First-principles data

B3LYP-D4/C-PCM gives the first transition state in the aqueous oxidation of the Si-H bond of Si(OH)-H on an edge of a ten-atom cage cut from silicon and capped with H, as on a (100) face (a cluster model of silicon) by ClO⁻ (3 further explicit waters, etchant at 1 mol/L, multistep oxidation; at this point: Si-O forms) a Si–H distance to the leaving group of 1.484 Å, an imaginary frequency magnitude of 74 cm^-1, a Si-O distance (forming bond) of 2.068 Å and a ∠(incoming group···central atom–leaving group) of 82 degrees.

B3LYP-D4/C-PCM gives the second intermediate in the aqueous cleavage of the Si-H bond of SiH2(GeH3)-H (a cluster model of SiGe) by OH⁻ with N(CH3)4⁺ (3 further explicit waters, etchant at 1 mol/L, its parts already together, associative path; at this point: with the bond broken and a new group on the center) a Si–H distance to the leaving group of 3.466 Å, a new Si–O bond length of 1.646 Å and an angle between the newly formed bond and the leaving-group bond of 37 degrees.

B3LYP-D4/C-PCM gives the first transition state in the aqueous cleavage of the Si-H bond of Si(SiH3)3-H (a cluster model of silicon) by HF2⁻ (2 further explicit waters, etchant at 1 mol/L, associative path; at this point: Si-F forms) a Si–H distance to the leaving group of 1.485 Å, an imaginary frequency magnitude of 106 cm^-1, a Si-F distance (forming bond) of 2.238 Å and a ∠(incoming group···central atom–leaving group) of 80 degrees.

ωB97X-D3(BJ) predicts that the transition state of the gas-phase ligand exchange SiH2I2 + SiH2I2 → SiHI3 + SiH3I (on the singlet potential energy surface) has a Si-H distance (forming bond) of 1.63 Å and a Mayer bond order of the developing silicon–hydrogen bond of 0.42.

B3LYP-D4/C-PCM gives the second transition state in the aqueous cleavage of the Si-H bond of SiF3-H by OH⁻ with N(CH3)4⁺ (3 further explicit waters, etchant at 1 mol/L, its parts already together, associative path; at this point: Si-O forms) a Si–H distance to the leaving group of 1.492 Å, an imaginary frequency magnitude of 52 cm^-1, a Si-O distance (forming bond) of 2.976 Å and a ∠(incoming group···central atom–leaving group) of 77 degrees.

ωB97X-D3(BJ) predicts that the product complex of the gas-phase ligand exchange SiH3N(CH3)2 + Ga(CH3)3 → SiH2(CH3)(N(CH3)2) + GaH(CH3)2 (in the singlet electronic state) has a r_Si–H (bond cleaved in the reaction) of 2.98 Å, a Mayer bond order of the reaction's scissile Si–H bond of 0.03, a r_Ga–C (bond cleaved in the reaction) of 3.58 Å, a Mayer bond order of the reaction's scissile Ga–C bond of 0.00, a Si–C distance (bond formed in the reaction) of 1.85 Å and a Mayer bond order (MBO) of the Si–C bond created during the reaction of 1.15.

ωB97X-D3(BJ) gives the reactant complex (RC) for the ligand-exchange reaction SiH$_{3}$N(CH$_{3}$)$_{2}$ + BBr$_{3}$ → SiH$_{2}$BrN(CH$_{3}$)$_{2}$ + BHBr$_{2}$ in the gas phase (in the singlet electronic state) a r_Si–H (bond cleaved in the reaction) of 1.47 Å, a Mayer bond order of the reaction's scissile Si–H bond of 0.97, a r_B–Br (bond cleaved in the reaction) of 2.01 Å, a Mayer bond order of the reaction's scissile B–Br bond of 1.10, a Si–Br distance (bond formed in the reaction) of 3.17 Å and a Mayer bond order (MBO) of the Si–Br bond created during the reaction of 0.09.

B3LYP-D4/C-PCM gives the intermediate in the aqueous cleavage of the Si-H bond of SiH2(OH)-H by water (3 further explicit waters, in pure water, associative path; at this point: adduct) a Si–H distance to the leaving group of 1.499 Å.